First-principles data

triclinic Y₆BiP₂Te₃ (P1̄, #2), Zr_Y defect (next to 1 Bi, 2 P and 3 Te), 1/18 substitution | GGA-PBEsol | density of states within about 0.4 eV of the Fermi energy: 0.335 states/eV per atom
tetragonal ZrTiCu (P4/nmm, #129) | GGA-PBEsol | density of states within about 0.4 eV of the Fermi energy: 0.770 states/eV per atom
monoclinic Zr₄GeP₂ (P2₁/m, #11), Hᵢ⁰ defect, 28-site supercell | HSE12s | density of states within about 0.4 eV of the Fermi energy: 0.365 states/eV per atom
Pt3Ag5 (P4/mmm) | HSE (remark: doubtful) | density of states within about 0.4 eV of the Fermi energy: 0.548 states/eV per atom
monoclinic pentamolybdenum trisilicide (Mo₅Si₃) (C2/c, #15), Au_Mo defect (6-fold site), 1/20 substitution | GGA-PBEsol | density of states within about 0.4 eV of the Fermi energy: 0.662 states/eV per atom
monoclinic Sc₃Zn₇Ga₂ (C2/m, #12) | HSEsol | density of states within about 0.4 eV of the Fermi energy: 0.477 states/eV per atom
trigonal ordered Hf₀.₃₇₅Zr₀.₆₂₅N (P3m1, #156) | r2SCAN+SOC | density of states within about 0.4 eV of the Fermi energy: 0.251 states/eV per atom
NpSb2 (Cmce) | SOGGA | density of states within about 0.4 eV of the Fermi energy: 2.259 states/eV per atom | near-E_F spin polarization: 84.98 % | largest local spin magnetic moment μ_spin: 3.638 Bohr magnetons [lab value: ordered moment = 1.9 μB (LaSb2 type, for Np)]
L21 ScCu₂Al, Cu_Al⁰ defect, 32-site supercell | r²SCAN | density of states within about 0.4 eV of the Fermi energy: 0.419 states/eV per atom
InAlTe3 (R3m) | HSE12 (remark: doubtful: the result may have an error that comes from the set-up or the analysis) | density of states within about 0.4 eV of the Fermi energy: 0.167 states/eV per atom
tetragonal Sr₂CoPtN (P4/mmm, #123), V_Sr⁰ defect, 30-site supercell | MGGAC | density of states within about 0.4 eV of the Fermi energy: 0.434 states/eV per atom
triclinic Au₇Ag₃ (P1̄, #2) | r²SCAN | density of states within about 0.4 eV of the Fermi energy: 0.247 states/eV per atom
orthorhombic CoNiSi (Pnma, #62), Mo_Co defect, doped with 12.5% molybdenum | r2SCAN+rVV10 | density of states within about 0.4 eV of the Fermi energy: 0.803 states/eV per atom
rock-salt scandium monosulfide, C_S defect, 1/16 substitution | SOGGA | density of states within about 0.4 eV of the Fermi energy: 0.494 states/eV per atom
Ba2TaNbO6 (Fm-3m) | r2SCAN+rVV10 | density of states within about 0.4 eV of the Fermi energy: 0.263 states/eV per atom
monoclinic CrFe₁₇Ge₆ (C2, #5) | DFT-LDA | density of states within about 0.4 eV of the Fermi energy: 1.181 states/eV per atom | near-E_F spin polarization: -18.80 % | largest local spin magnetic moment μ_spin: 1.896 Bohr magnetons